{"formula": "orthorhombic Li2GeI4", "sg": "Fmm2", "xc": "an optimally tuned hybrid with spin-orbit coupling", "computed Eg [eV]": 2.33}
{"formula": "La3CuGeO7", "sg": "P63", "xc": "HSE06", "computed Eg [eV]": 3.34}
{"formula": "LuAuO2", "sg": "R-3m", "xc": "HSE06", "computed Eg [eV]": 3.52}
{"formula": "tetragonal intermetallic InPb2Bi", "sg": "P4/mmm", "xc": "r2SCAN", "computed Eg [eV]": 0.00}